DFT results

We ran TM on Ta substituting for Zr (next to 3 Bi, 3 Ga and 2 Zr) in Zr10Ga3Bi3 in P-62m (5% Ta) and found that its DOS near EF (about ±0.4 eV) is 0.648 states/eV per atom.
We ran DFT-PBEsol on RbGeSbBr6 (11-20) in P312 (7.2 Å slab) and found that its mean nearest-neighbour distance is 2.685 Å, its distance between the top and bottom atomic planes of the slab is 6.086 Å and its minimum distance between any two atoms is 2.443 Å.
We ran TM on 2Ha-TaSe2 and found that its DOS near EF (about ±0.4 eV) is 0.658 states/eV per atom.
When a film, in (10-10) orientation, of AgAu5 (approximately 9 Å in thickness, {11-20}-oriented in the parent hexagonal frame, magnesium in place of the outermost gold) is calculated with DFT-HSE06 (remark: doubtful), the DOS near EF (about ±0.2 eV) is 0.313 states/eV per atom.
We ran PET-OMat-S (machine-learned potential) on the (110) surface of MgAg2TeSe4 in Imma (5.6 Å film) and found that its surface energy per unit area is 0.14 J/m2.
When Co substituting for Pd in NbPdSi in Pnma (1 in 8) is calculated with DFT-PBEsol, the DOS near EF (about ±0.4 eV) is 0.579 states/eV per atom.
We ran DFT-PBEsol on substitutional gold on the aluminum site (Au_Al) in D0a AlCu3 (1/8 substitution) and found that its DOS near EF (about ±0.4 eV) is 0.306 states/eV per atom.
We ran DFT-r2SCAN on NiYSiN in P4/nmm and found that its cell length a is 3.634 Å, its c lattice constant is 8.198 Å, its ρ is 5.818 g/cm3, its mean nearest-neighbour distance is 2.012 Å and its minimum distance between any two atoms is 1.757 Å.
We ran HISS on a sheet of In3Ga3STe5 in Cm (1 layer) (remark: doubtful) and found that its ionisation energy is 5.81 eV.
When BaPbTa2O6 in Cmmm is calculated with vdW-DF-C09, the DOS near EF (about ±0.4 eV) is 0.348 states/eV per atom.
We ran DFT-HSE06 on a film, in (001) orientation, of SnZnCa (thickness ≈ 8 Å, indices referred to the ordered cell) and found that its calculated band gap is 0.00 eV.
We ran r2SCAN+rVV10 on substitutional silicon on the bismuth site (Si_Bi) in GeBiTe3 in P2_1/m (12.5% Si doping) and found that its DOS near EF (about ±0.4 eV) is 0.459 states/eV per atom.
We ran optB86b-vdW on InAg2Mg8 (010) in Imm2 (21.3 Å slab) and found that its DOS near EF (about ±0.2 eV) is 0.386 states/eV per atom.
When the (001) surface of Mg4YPt2 in P42/mnm (6.7 Å film) is calculated with vdW-DF, the workfunction is 3.22 eV.
When AlGa4PSb4 (11-20) in R3m (8.5 Å slab) is calculated with DFT-HSE06, the calculated band gap is 1.32 eV.
When Au2Pd6Pt (100) in C2/m (4.2 Å slab) is calculated with DFT (LDA), the DOS near EF (about ±0.2 eV) is 2.196 states/eV per atom.